We ran harmonic transition-state theory on RPBE//rev-vdW-DF2 on the reaction Al(CH3)* → Al* + CH3* on Al-terminated Al3Ti(110) precovered with 5.7 Al(CH3) per nm² (1.4 nm² cell) (remark: the layer has a lower arrangement that the search missed; the barrier may be too high, as the path starts above the reactants' lowest state; the saddle has no imaginary mode on a rigid slab; the search may have missed a lower arrangement of the layer) and found that its log10 of the forward rate constant in s⁻¹ (200 °C) is 5.1, its log10 of the forward rate constant in s⁻¹ (300 °C) is 6.3 and its log10 of the forward rate constant in s⁻¹ (400 °C) is 7.2.
We ran harmonic transition-state theory on RPBE//rev-vdW-DF2 on the reaction Al(CH3)2Cl* → Al(CH3)Cl* + CH3* on Al-terminated Al3Ta(110) precovered with 8.6 Cl per nm² (1.4 nm² cell) (remark: the surface itself rearranges; an adsorbed state may be short-lived; the layer has a lower arrangement that the search missed; may include a further rebuilding of the surface; no saddle, and the path may rise further; may be too fast, as any rise to the separated fragments isn't counted; the reactant is unbound in this method, so this means little) and found that its log10 of the forward rate constant in s⁻¹ (200 °C) is 11.4, its log10 of the forward rate constant in s⁻¹ (300 °C) is 11.6 and its log10 of the forward rate constant in s⁻¹ (400 °C) is 11.8.
We ran harmonic transition-state theory on optB88-vdW//rev-vdW-DF2 on the reaction of adsorbed MoOCl<sub>3</sub> with adsorbed Zn to give adsorbed MoOCl<sub>2</sub> and adsorbed ZnCl on Mo(110) pre-covered with 14.3 Zn atoms per nm² (1.12 nm² of surface per periodic cell) (remark: the same calculation in rev-vdW-DF2 missed its lab check on clean surfaces' barriers; a lower minimum lies just before the saddle; may be too fast, as any rise to the separated fragments isn't counted) and found that its log10 of the forward rate constant in s⁻¹ (200 °C, per site at unit coverages) is 12.9, its log10 of the forward rate constant in s⁻¹ (300 °C, per site at unit coverages) is 12.8 and its log10 of the forward rate constant in s⁻¹ (400 °C, per site at unit coverages) is 12.8.
We ran harmonic transition-state theory on RPBE//rev-vdW-DF2 on the fragmentation of adsorbed CH<sub>3</sub>CH(CH<sub>3</sub>)NCHCH into CH<sub>3</sub>CH(CH<sub>3</sub>)N and C<sub>2</sub>H<sub>2</sub> adspecies on Al-terminated Ni<sub>2</sub>Al<sub>3</sub>(10-11) and found that its log10 of the forward rate constant in s⁻¹ (200 °C) is -2.8, its log10 of the forward rate constant in s⁻¹ (300 °C) is 0.0, its log10 of the forward rate constant in s⁻¹ (400 °C) is 1.9 and its log10 of the backward rate constant in s⁻¹ (300 °C, per site at unit coverages) is -2.6.
When the reaction of Al(CH<sub>3</sub>CH(CH<sub>2</sub>)CH<sub>3</sub>)2* with ZrBr<sub>4</sub>* to Al(CH<sub>3</sub>CH(CH<sub>2</sub>)CH<sub>3</sub>)2Br* + ZrBr<sub>3</sub>* on the Al-terminated (110) face of D023 ZrAl<sub>3</sub> is calculated with harmonic transition-state theory on optB88-vdW//rev-vdW-DF2 (remark: the same calculation in rev-vdW-DF2 missed its lab check on barriers; further bonds break past the saddle), the log10 of the forward rate constant in s⁻¹ (200 °C, per site at unit coverages) is 5.5, the log10 of the forward rate constant in s⁻¹ (300 °C, per site at unit coverages) is 6.8, the log10 of the forward rate constant in s⁻¹ (400 °C, per site at unit coverages) is 7.8 and the log10 of the backward rate constant in s⁻¹ (300 °C, per site at unit coverages) is 10.7.
We ran harmonic transition-state theory on r2SCAN+rVV10//rev-vdW-DF2 on the reaction Ru(acac)3* → Ru(CH3C(O)CHC(CH2)O)(acac)2* + H* on Ru(0001) precovered with 5.7 NH per nm² (1.59 nm² cell, acac: acetylacetonate) (remark: the same calculation in rev-vdW-DF2 missed its lab check on clean surfaces' barriers; may be too fast, as any rise to the separated fragments isn't counted) and found that its log10 of the forward rate constant in s⁻¹ (200 °C) is 11.9, its log10 of the forward rate constant in s⁻¹ (300 °C) is 11.9 and its log10 of the forward rate constant in s⁻¹ (400 °C) is 12.0.
When the fragmentation of adsorbed SiH<sub>3</sub>SiH<sub>2</sub> into SiH<sub>3</sub> and SiH<sub>2</sub> adspecies on Si-terminated Mo<sub>5</sub>Si<sub>3</sub>(110) is calculated with harmonic transition-state theory on r2SCAN+rVV10//rev-vdW-DF2 (remark: the same calculation in rev-vdW-DF2 missed its lab check on barriers), the log10 of the forward rate constant in s⁻¹ (200 °C) is 8.9, the log10 of the forward rate constant in s⁻¹ (300 °C) is 9.5 and the log10 of the forward rate constant in s⁻¹ (400 °C) is 10.0.
When Ir(CH<sub>2</sub>CHCH<sub>2</sub>)<sub>3</sub>* dissociation into Ir(CH<sub>2</sub>CHCH<sub>2</sub>)<sub>2</sub>* and CH<sub>2</sub>CHCH<sub>2</sub>* on Ir(100) is calculated with harmonic transition-state theory on r2SCAN+rVV10//rev-vdW-DF2 (remark: the same calculation in rev-vdW-DF2 missed its lab check on barriers), the log10 of the forward rate constant in s⁻¹ (200 °C) is 6.2, the log10 of the forward rate constant in s⁻¹ (300 °C) is 7.4, the log10 of the forward rate constant in s⁻¹ (400 °C) is 8.3, the log10 of the backward rate constant in s⁻¹ (300 °C, per site at unit coverages) is -31.7 and the log10 of the reaction probability per collision from the gas (300 °C) is 0.0.
We ran harmonic transition-state theory on RPBE//rev-vdW-DF2 on the reaction AlH(CH3)2* → AlH(CH3)* + CH3* on Al/Rh-terminated RhAl(110) precovered with 7.9 CH3 per nm² (1.01 nm² cell) (remark: the surface itself rearranges; the layer rearranges into a higher form than its reference, and a lower one may exist) and found that its log10 of the forward rate constant in s⁻¹ (200 °C) is -15.4, its log10 of the forward rate constant in s⁻¹ (300 °C) is -11.0, its log10 of the forward rate constant in s⁻¹ (400 °C) is -7.8, its log10 of the backward rate constant in s⁻¹ (300 °C, per site at unit coverages) is 4.1 and its log10 of the reaction probability per collision from the gas (300 °C, if the layer doesn't block it) is -29.0.
We ran harmonic transition-state theory on r2SCAN+rVV10//rev-vdW-DF2 on the reaction Ni(dmap)2* → Ni(CH3N(CH3)CH2C(CH3)O)(dmap)* + H* on Ni/Si-terminated NiSi(111) precovered with 2.6 Si per nm² (1.54 nm² cell, dmap: 1-dimethylamino-2-propoxide) (remark: the same calculation in rev-vdW-DF2 missed its lab check on clean surfaces' barriers; the barrier may be too high, as the path starts above the reactants' lowest state; may be too fast, as any rise to the separated fragments isn't counted) and found that its log10 of the forward rate constant in s⁻¹ (200 °C) is 2.4, its log10 of the forward rate constant in s⁻¹ (300 °C) is 4.3, its log10 of the forward rate constant in s⁻¹ (400 °C) is 5.6 and its log10 of the reaction probability per collision from the gas (300 °C) is 0.0.
We ran harmonic transition-state theory on RPBE//rev-vdW-DF2 on the dissociation of adsorbed HfH(NH)Cl into adsorbed HfH(NH) and Cl on the Hf/N-terminated HfN(100) surface and found that its log10 of the forward rate constant in s⁻¹ (200 °C) is 2.7, its log10 of the forward rate constant in s⁻¹ (300 °C) is 4.5, its log10 of the forward rate constant in s⁻¹ (400 °C) is 5.8 and its log10 of the backward rate constant in s⁻¹ (300 °C, per site at unit coverages) is 7.1.
We ran harmonic transition-state theory on rev-vdW-DF2 on the reaction SiH2I2* → SiHI2* + H* on Co/Si-terminated CoSi(100) precovered with 3.4 CO per nm² (1.17 nm² cell) (remark: this method missed its lab check on clean surfaces' barriers; an adsorbed state may be short-lived) and found that its log10 of the forward rate constant in s⁻¹ (200 °C) is 10.9, its log10 of the forward rate constant in s⁻¹ (300 °C) is 11.4 and its log10 of the forward rate constant in s⁻¹ (400 °C) is 11.7.
We ran harmonic transition-state theory on optB88-vdW//rev-vdW-DF2 on the reaction Rh(EtCp)(chd)* + O* → Rh(cyclo[C(CHCH3)CHCHCHCH])(chd)* + OH* on Rh(100) (chd: 1,3-cyclohexadiene) (remark: the same calculation in rev-vdW-DF2 missed its lab check on barriers) and found that its log10 of the forward rate constant in s⁻¹ (200 °C, per site at unit coverages) is 4.6, its log10 of the forward rate constant in s⁻¹ (300 °C, per site at unit coverages) is 6.0 and its log10 of the forward rate constant in s⁻¹ (400 °C, per site at unit coverages) is 7.0.
We ran harmonic transition-state theory on r2SCAN+rVV10//rev-vdW-DF2 on the reaction AlI3* → AlI2* + I* on Al-terminated γ-TiAl(110) precovered with 17.5 Al per nm² (1.37 nm² cell) (remark: the same calculation in rev-vdW-DF2 missed its lab check on clean surfaces' barriers; the slab's lower magnetic state isn't used; may be too fast, as any rise to the separated fragments isn't counted) and found that its log10 of the forward rate constant in s⁻¹ (200 °C) is 10.0, its log10 of the forward rate constant in s⁻¹ (300 °C) is 10.4, its log10 of the forward rate constant in s⁻¹ (400 °C) is 10.8 and its log10 of the reaction probability per collision from the gas (300 °C) is 0.0.
When the reaction Ru(CH3C(O)CHC(CH2)O)(acac)(CO)2* → Ru(acac)(CO)2* + CH3C(O)CHC(CH2)O* on Al/Ru-terminated RuAl(110) (acac: acetylacetonate) is calculated with harmonic transition-state theory on optB88-vdW//rev-vdW-DF2 (remark: the same calculation in rev-vdW-DF2 missed its lab check on barriers; the barrier may be far too high, as the path may not begin at the reactant's lowest pose), the log10 of the forward rate constant in s⁻¹ (200 °C) is 9.3, the log10 of the forward rate constant in s⁻¹ (300 °C) is 10.3, the log10 of the forward rate constant in s⁻¹ (400 °C) is 11.0 and the log10 of the backward rate constant in s⁻¹ (300 °C, per site at unit coverages) is 4.1.
We ran harmonic transition-state theory on r2SCAN+rVV10//rev-vdW-DF2 on SiBrN(CH<sub>3</sub>)<sub>2</sub>* dissociation to N(CH<sub>3</sub>)<sub>2</sub>* and SiBr* on the silicon-terminated (021) surface of C49-phase TiSi<sub>2</sub> (a < c < b setting) (remark: the same calculation in rev-vdW-DF2 missed its lab check on barriers) and found that its log10 of the forward rate constant in s⁻¹ (200 °C) is 10.0, its log10 of the forward rate constant in s⁻¹ (300 °C) is 10.5, its log10 of the forward rate constant in s⁻¹ (400 °C) is 11.0 and its log10 of the backward rate constant in s⁻¹ (300 °C, per site at unit coverages) is 6.4.
When CH<sub>3</sub>CCHCCH_ad → CH<sub>2</sub>CCHCCH_ad + H_ad on the (010) facet of ScSi terminated by both Sc and Si (axis lengths c < a < b) is calculated with harmonic transition-state theory on optB88-vdW//rev-vdW-DF2 (remark: the same calculation in rev-vdW-DF2 missed its lab check on barriers), the log10 of the forward rate constant in s⁻¹ (200 °C) is 5.5, the log10 of the forward rate constant in s⁻¹ (300 °C) is 6.7, the log10 of the forward rate constant in s⁻¹ (400 °C) is 7.6 and the log10 of the backward rate constant in s⁻¹ (300 °C, per site at unit coverages) is 6.6.
When the reaction MoH2Cp2* + H* → MoHCp2* + H2* on Mo/N-terminated β-Mo2N(001) is calculated with harmonic transition-state theory on r2SCAN+rVV10//rev-vdW-DF2 (remark: the same calculation in rev-vdW-DF2 missed its lab check on barriers; an adsorbate's ring lies on the surface, and has nearly left its metal; only an estimate, as no saddle converged), the log10 of the forward rate constant in s⁻¹ (200 °C, per site at unit coverages) is -13.7, the log10 of the forward rate constant in s⁻¹ (300 °C, per site at unit coverages) is -9.0, the log10 of the forward rate constant in s⁻¹ (400 °C, per site at unit coverages) is -5.7 and the log10 of the backward rate constant in s⁻¹ (300 °C, per site at unit coverages) is -3.9.
When the reaction Ni(Me-amd)* → Ni* + Me-amd* on Al-terminated NiAl(100) (Me-amd: N,N'-dimethylacetamidinate) is calculated with harmonic transition-state theory on r2SCAN+rVV10//rev-vdW-DF2 (remark: the same calculation in rev-vdW-DF2 missed its lab check on barriers; an earlier saddle may be higher), the log10 of the forward rate constant in s⁻¹ (200 °C) is 7.3, the log10 of the forward rate constant in s⁻¹ (300 °C) is 8.4, the log10 of the forward rate constant in s⁻¹ (400 °C) is 9.1 and the log10 of the backward rate constant in s⁻¹ (300 °C, per site at unit coverages) is 7.4.
We ran harmonic transition-state theory on RPBE//rev-vdW-DF2 on Co(CH<sub>2</sub>CHCH<sub>2</sub>)(CO)<sub>3</sub>* → Co(CH<sub>2</sub>CHCH<sub>2</sub>)(CO)<sub>2</sub>* + CO* on CoSi<sub>2</sub>(111) with Si termination and a N(CH<sub>3</sub>)<sub>2</sub> precoverage of 2.7 per nm² (1.49 nm² of surface per periodic cell) (remark: the path may rise further; only an estimate, as no saddle converged; may be too fast, as any rise to the separated fragments isn't counted; the reactant is unbound in this method, so this means little) and found that its log10 of the forward rate constant in s⁻¹ (200 °C) is 0.8, its log10 of the forward rate constant in s⁻¹ (300 °C) is 2.5 and its log10 of the forward rate constant in s⁻¹ (400 °C) is 3.8.
When the reaction MoF6* → MoF5* + F* on Si-terminated tetragonal MoSi2(112) precovered with 4.8 I per nm² (1.24 nm² cell) is calculated with harmonic transition-state theory on r2SCAN+rVV10//rev-vdW-DF2 (remark: the same calculation in rev-vdW-DF2 missed its lab check on clean surfaces' barriers; the surface itself rearranges; the layer rearranges into a higher form than its reference, and a lower one may exist; a ligand has nearly left the adsorbed molecule; may be too fast, as any rise to the separated fragments isn't counted), the log10 of the forward rate constant in s⁻¹ (200 °C) is 9.8, the log10 of the forward rate constant in s⁻¹ (300 °C) is 10.3 and the log10 of the forward rate constant in s⁻¹ (400 °C) is 10.7.
We ran harmonic transition-state theory on optB88-vdW//rev-vdW-DF2 on CH<sub>3</sub>C(CH<sub>2</sub>)(CH<sub>3</sub>)NH<sub>2</sub>(ads) → CH<sub>3</sub>C(CH)(CH<sub>3</sub>)NH<sub>2</sub>(ads) + H(ads) on the Co(0001) surface (remark: the same calculation in rev-vdW-DF2 missed its lab check on barriers) and found that its log10 of the forward rate constant in s⁻¹ (200 °C) is 9.4, its log10 of the forward rate constant in s⁻¹ (300 °C) is 10.1, its log10 of the forward rate constant in s⁻¹ (400 °C) is 10.6 and its log10 of the backward rate constant in s⁻¹ (300 °C, per site at unit coverages) is 7.4.
When the reaction AlH(iPr-amd)* → AlH* + iPr-amd* on Al/Cu-terminated θ-CuAl2(101) (iPr-amd: N,N'-diisopropylacetamidinate) is calculated with harmonic transition-state theory on r2SCAN+rVV10//rev-vdW-DF2 (remark: the same calculation in rev-vdW-DF2 missed its lab check on barriers), the log10 of the forward rate constant in s⁻¹ (200 °C) is 2.9, the log10 of the forward rate constant in s⁻¹ (300 °C) is 4.5, the log10 of the forward rate constant in s⁻¹ (400 °C) is 5.5 and the log10 of the backward rate constant in s⁻¹ (300 °C, per site at unit coverages) is 7.0.
When the decomposition of adsorbed Si(CH<sub>3</sub>)<sub>3</sub>(OC(CF<sub>3</sub>)(CHC(CF<sub>3</sub>)(O))) to adsorbed Si(CH<sub>3</sub>)<sub>2</sub>(OC(CF<sub>3</sub>)(CHC(CF<sub>3</sub>)(O))) and adsorbed CH<sub>3</sub> on Cu(111) is calculated with harmonic transition-state theory on RPBE//rev-vdW-DF2 (remark: the reactant is unbound in this method, so this means little), the log10 of the forward rate constant in s⁻¹ (200 °C) is -9.0, the log10 of the forward rate constant in s⁻¹ (300 °C) is -5.1 and the log10 of the forward rate constant in s⁻¹ (400 °C) is -2.5.
We ran harmonic transition-state theory on RPBE//rev-vdW-DF2 on the reaction CH4* → CH3* + H* on Ni-terminated δ-Ni2Si(100) (axes b < a < c) precovered with 7.6 CH3 per nm² (1.05 nm² of surface per periodic cell) (remark: the layer rearranges into a higher form than its reference, and a lower one may exist; the search may have missed a lower arrangement of the layer) and found that its log10 of the forward rate constant in s⁻¹ (200 °C) is -16.7, its log10 of the forward rate constant in s⁻¹ (300 °C) is -12.0, its log10 of the forward rate constant in s⁻¹ (400 °C) is -8.7, its log10 of the backward rate constant in s⁻¹ (300 °C, per site at unit coverages) is 11.8 and its log10 of the reaction probability per collision from the gas (300 °C, if the layer doesn't block it) is -25.3.
We ran harmonic transition-state theory on rev-vdW-DF2 on the reaction CH3N(C)CH2C(CH3)O* → CH3N(C)CH2C(CH2)O* + H* on Ni(111) (remark: this method missed its lab check on barriers) and found that its log10 of the forward rate constant in s⁻¹ (200 °C) is 8.9, its log10 of the forward rate constant in s⁻¹ (300 °C) is 9.6, its log10 of the forward rate constant in s⁻¹ (400 °C) is 10.1 and its log10 of the backward rate constant in s⁻¹ (300 °C, per site at unit coverages) is 5.2.
When the reaction SiBrN(CH3)2* → SiN(CH3)2* + Br* on Si-terminated HfSi(210) (axes b < c < a) is calculated with harmonic transition-state theory on optB88-vdW//rev-vdW-DF2 (remark: the same calculation in rev-vdW-DF2 missed its lab check on barriers), the log10 of the forward rate constant in s⁻¹ (200 °C) is 12.5, the log10 of the forward rate constant in s⁻¹ (300 °C) is 12.6, the log10 of the forward rate constant in s⁻¹ (400 °C) is 12.6 and the log10 of the backward rate constant in s⁻¹ (300 °C, per site at unit coverages) is 9.6.
When SiH<sub>2</sub>I<sub>2</sub>* → SiH<sub>2</sub>I* + I* over Si-terminated tetragonal WSi<sub>2</sub>(112) in the presence of 4.0 N(CH<sub>3</sub>)<sub>2</sub> per nm² (1.24 nm² of surface per periodic cell) is calculated with harmonic transition-state theory on optB88-vdW//rev-vdW-DF2 (remark: the same calculation in rev-vdW-DF2 missed its lab check on clean surfaces' barriers; the barrier may be too high, as the path starts above the reactants' lowest state; the saddle has no imaginary mode on a rigid slab; the layer rearranges into a higher form than its reference, and a lower one may exist), the log10 of the forward rate constant in s⁻¹ (200 °C) is 3.3, the log10 of the forward rate constant in s⁻¹ (300 °C) is 4.8, the log10 of the forward rate constant in s⁻¹ (400 °C) is 5.8, the log10 of the backward rate constant in s⁻¹ (300 °C, per site at unit coverages) is -2.7 and the log10 of the reaction probability per collision from the gas (300 °C, if the layer doesn't block it) is -7.8.
We ran harmonic transition-state theory on RPBE//rev-vdW-DF2 on SiH<sub>3</sub>SiH* → SiH<sub>3</sub>* + SiH* on Si/Ti-terminated Ti<sub>5</sub>Si<sub>3</sub>(0001) (remark: the program warned about an electronic state; an earlier saddle may be higher) and found that its log10 of the forward rate constant in s⁻¹ (200 °C) is 7.9, its log10 of the forward rate constant in s⁻¹ (300 °C) is 8.6, its log10 of the forward rate constant in s⁻¹ (400 °C) is 9.2 and its log10 of the backward rate constant in s⁻¹ (300 °C, per site at unit coverages) is 1.1.
We ran harmonic transition-state theory on RPBE//rev-vdW-DF2 on the reaction Ru(CO)4* → Ru(CO)3* + CO* on Ru/Si-terminated CsCl-type RuSi(110) precovered with 5.1 Cl per nm² (0.97 nm² cell) (remark: the layer rearranges into a higher form than its reference, and a lower one may exist; the barrier may be too high, as the path starts above the reactants' lowest state; the saddle has no imaginary mode on a rigid slab; may be too fast, as any rise to the separated fragments isn't counted) and found that its log10 of the forward rate constant in s⁻¹ (200 °C) is 3.2, its log10 of the forward rate constant in s⁻¹ (300 °C) is 4.8 and its log10 of the forward rate constant in s⁻¹ (400 °C) is 5.9.
We ran harmonic transition-state theory on RPBE//rev-vdW-DF2 on the reaction Ti(NH3)CpCl* → TiCpCl* + NH3* on N/Ti-terminated TiN(100) and found that its log10 of the forward rate constant in s⁻¹ (200 °C) is 12.5, its log10 of the forward rate constant in s⁻¹ (300 °C) is 12.6, its log10 of the forward rate constant in s⁻¹ (400 °C) is 12.7 and its log10 of the backward rate constant in s⁻¹ (300 °C, per site at unit coverages) is 9.1.
We ran harmonic transition-state theory on rev-vdW-DF2 on MoOCl<sub>4</sub>* → MoCl<sub>4</sub>* + O* on Mo-precovered, Si-terminated Mo<sub>3</sub>Si(110) (17.7 Mo/nm²) (1.35 nm² of surface per periodic cell) (remark: this method missed its lab check on clean surfaces' barriers; an adsorbed state may be short-lived; it may split as it lands; the saddle has no imaginary mode on a rigid slab; may be too fast, as any rise to the separated fragments isn't counted; a reactant or product has no intact minimum) and found that its log10 of the forward rate constant in s⁻¹ (200 °C) is 10.8, its log10 of the forward rate constant in s⁻¹ (300 °C) is 11.1 and its log10 of the forward rate constant in s⁻¹ (400 °C) is 11.3.